Calculations on Ga2Al8P4Sb5As (C2) with r2SCAN yield a me* of 0.24 m_e.
With HSE06, we obtain for LiCuAl2Se4 (I-42m) a me* of 0.21 m_e.
With r2SCAN+D3(BJ)+SOC, we obtain for InGa5Te3Se3 (Cm) a me* of 0.28 m_e.
With WC, we obtain for a 2D sheet of HfS2 (R-3m) (number of layers: 4) a me* of 0.42 m_e.
With LDA, we obtain for a sheet of SiSb2Te4 (R-3m) (1 layer) a me* of 0.08 m_e.
Calculations on Cs2AsF5 (I4mm) with MS-PBEl yield a me* of 1.77 m_e.
Calculations on YInV2O8 (I-4m2) with HISS yield a me* of 2.04 m_e.
With LDA, we obtain for a sheet of ZrSnS4 (C2/m) (2 layers) a me* of 0.66 m_e.